Simulation summary

rev-vdW-DF2 predicts that VTiNbS$_6$ (R3, #146) (in the VHfNbS$_6$ lattice) has a mean distance to the nearest neighbour of 2.421 Å and a mean distance from the Ti site to its 6 nearest neighbours of 2.441 Å.

r2SCAN gives In5GaAs3Sb3 (Pmm2) (+1.5% biaxial strain in the (100) plane, other dimensions held) a mean distance to the nearest neighbour of 2.710 Å, a shortest distance from As to its first shell of neighbours of 2.583 Å and a longest distance from As to its first shell of neighbours of 2.707 Å.

r2SCAN predicts that PbSO3 (P21/m) (+1.2% shear strain between [010] and [100]) has a mean distance to the nearest neighbour of 1.741 Å, a shortest distance from S to its first shell of neighbours of 1.530 Å and a longest distance from S to its first shell of neighbours of 1.540 Å.

r2SCAN predicts that MgHg$_2$Hf$_3$Ti$_3$Ag$_3$ (Cmm2, #35) (+1% strain along the [010] axis, no transverse cell relaxation) has a mean distance to the nearest neighbour of 2.897 Å, a shortest distance from Mg to its first shell of neighbours of 2.831 Å and a longest distance from Mg to its first shell of neighbours of 3.127 Å.